DFT results

When SnNb2Te4 (space group No. 14) is calculated with r2SCAN+rVV10, the E_exfol is 19.2 meV Å⁻², the exfoliation energy per atom is 75 meV atom⁻¹ and the IE (monolayer) is 4.74 eV.

We ran r2SCAN+rVV10 on Lu2CCl2 (space group No. 166) and found that its E_exfol is 15.3 meV Å⁻², its exfoliation energy per atom is 34 meV atom⁻¹, its IE (monolayer) is 5.85 eV and its E_vac − E_CBM (monolayer) is 4.65 eV.

We ran r2SCAN+rVV10 on ZrNbSe4 (space group No. 12) and found that its E_exfol is 22.2 meV Å⁻², its exfoliation energy per atom is 84 meV atom⁻¹, its exfoliation energy from a more stable stacking is 22.5 meV Å⁻², its N(E_F) of the monolayer is 0.39 per eV per atom and its monolayer WF is 5.20 eV.

When Sc3BrCl7 (space group No. 8) is calculated with r2SCAN+rVV10, the E_exfol is 11.5 meV Å⁻², the exfoliation energy per atom is 49 meV atom⁻¹, the exfoliation energy from a more stable stacking is 11.9 meV Å⁻² and the N(E_F) of the monolayer is 0.42 per eV per atom.

We ran r2SCAN+rVV10 on C6H4CuN6O4 (space group No. 12) and found that its E_exfol is 22.0 meV Å⁻², its exfoliation energy per atom is 29 meV atom⁻¹, its IE (monolayer) is 7.91 eV and its E_vac − E_CBM (monolayer) is 6.10 eV.

We ran r2SCAN+rVV10 on TeSe2 (space group No. 164) and found that its E_exfol is 20.6 meV Å⁻², its exfoliation energy per atom is 92 meV atom⁻¹ and its IE (monolayer) is 5.73 eV.

When MgGa2S4 (space group R-3m) is calculated with r2SCAN+rVV10, the E_exfol is 15.9 meV Å⁻², the exfoliation energy per atom is 27 meV atom⁻¹, the IE (monolayer) is 5.77 eV, the E_vac − E_CBM (monolayer) is 3.92 eV and the monolayer thickness t (top to bottom atomic plane) is 9.06 Å.

When TlPuBr4 (space group No. 12) is calculated with r2SCAN+rVV10, the E_exfol is 11.1 meV Å⁻², the exfoliation energy per atom is 69 meV atom⁻¹, the IE (monolayer) is 6.00 eV and the E_vac − E_CBM (monolayer) is 5.12 eV.

When ScAlTe3 (space group No. 40) is calculated with r2SCAN+rVV10, the E_exfol is 9.9 meV Å⁻², the exfoliation energy per atom is 28 meV atom⁻¹, the exfoliation energy from a more stable stacking is 15.6 meV Å⁻² and the IE (monolayer) is 5.42 eV.

When C4H6N2O7SSr (space group No. 2) is calculated with r2SCAN+rVV10, the E_exfol is 36.4 meV Å⁻², the exfoliation energy per atom is 54 meV atom⁻¹, the IE (monolayer) is 6.35 eV and the E_vac − E_CBM (monolayer) is 2.97 eV.

When RhSF (space group No. 156) is calculated with r2SCAN+rVV10, the E_exfol is 26.1 meV Å⁻², the exfoliation energy per atom is 81 meV atom⁻¹, the vacuum level difference between the two sides of the monolayer is 1.33 eV and the monolayer thickness t (top to bottom atomic plane) is 2.35 Å.

We ran r2SCAN+rVV10 on Hf2PS2 (space group No. 166) and found that its E_exfol is 20.8 meV Å⁻², its exfoliation energy per atom is 48 meV atom⁻¹, its N(E_F) of the monolayer is 0.26 per eV per atom, its monolayer WF is 5.36 eV and its monolayer thickness t (top to bottom atomic plane) is 5.95 Å.

We ran r2SCAN+rVV10 on AgS2O6F2 (space group P-1) and found that its E_exfol is 11.3 meV Å⁻², its exfoliation energy per atom is 23 meV atom⁻¹, its IE (monolayer) is 7.87 eV and its E_vac − E_CBM (monolayer) is 7.03 eV.

We ran r2SCAN+rVV10 on CaLaCo (space group No. 12) and found that its E_exfol is 69.8 meV Å⁻², its exfoliation energy per atom is 281 meV atom⁻¹, its monolayer WF is 3.05 eV, its monolayer thickness t (top to bottom atomic plane) is 4.71 Å and its bulk interlayer spacing is 7.31 Å.

When Zr2TaS6 (space group C2/m) is calculated with r2SCAN+rVV10, the E_exfol is 20.0 meV Å⁻², the exfoliation energy per atom is 73 meV atom⁻¹, the exfoliation energy from a more stable stacking is 20.3 meV Å⁻², the N(E_F) of the monolayer is 0.29 per eV per atom and the monolayer WF is 5.33 eV.

We ran r2SCAN+rVV10 on MgGa2H2F6 (space group P-3m1) and found that its E_exfol is 10.5 meV Å⁻², its exfoliation energy per atom is 26 meV atom⁻¹, its IE (monolayer) is 8.50 eV, its E_vac − E_CBM (monolayer) is 1.26 eV and its monolayer thickness t (top to bottom atomic plane) is 6.97 Å.

We ran r2SCAN+rVV10 on CoTeSe (space group No. 156) and found that its E_exfol is 35.5 meV Å⁻², its exfoliation energy per atom is 132 meV atom⁻¹, its interlayer binding energy without relaxation of the isolated layer is 43.0 meV Å⁻², its N(E_F) of the monolayer is 0.45 per eV per atom and its vacuum level difference between the two sides of the monolayer is 0.62 eV.

When CuPSe3 (space group No. 148) is calculated with r2SCAN+rVV10, the E_exfol is 18.4 meV Å⁻², the exfoliation energy per atom is 60 meV atom⁻¹, the exfoliation energy from a more stable stacking is 18.6 meV Å⁻², the N(E_F) of the monolayer is 0.41 per eV per atom and the monolayer WF is 5.51 eV.

When TaNSe (space group R-3m) is calculated with r2SCAN+rVV10, the E_exfol is 20.7 meV Å⁻², the exfoliation energy per atom is 36 meV atom⁻¹ and the IE (monolayer) is 5.48 eV.

We ran r2SCAN+rVV10 on Cu3Zn(OH)6Cl2 (space group P-3m1) and found that its E_exfol is 43.4 meV Å⁻², its exfoliation energy per atom is 81 meV atom⁻¹, its IE (monolayer) is 5.50 eV and its E_vac − E_CBM (monolayer) is 4.55 eV.

We ran r2SCAN+rVV10 on CuTaS3 (space group No. 11) and found that its E_exfol is 18.4 meV Å⁻², its exfoliation energy per atom is 38 meV atom⁻¹ and its exfoliation energy from a more stable stacking is 20.1 meV Å⁻².

We ran r2SCAN+rVV10 on niobium(IV) selenide (NbSe2) (space group No. 194) and found that its E_exfol is 22.3 meV Å⁻², its exfoliation energy per atom is 78 meV atom⁻¹, its IE (monolayer) is 5.60 eV and its E_vac − E_CBM (monolayer) is 5.52 eV.

When Pb3Bi2Se2S4 (space group R-3m) is calculated with r2SCAN+rVV10, the E_exfol is 18.5 meV Å⁻², the exfoliation energy per atom is 25 meV atom⁻¹, the IE (monolayer) is 5.87 eV and the E_vac − E_CBM (monolayer) is 4.95 eV.

When CoRhTe4 (space group P2/m) is calculated with r2SCAN+rVV10, the E_exfol is 41.1 meV Å⁻², the exfoliation energy per atom is 174 meV atom⁻¹, the N(E_F) of the monolayer is 0.50 per eV per atom, the monolayer WF is 5.19 eV and the monolayer thickness t (top to bottom atomic plane) is 3.05 Å.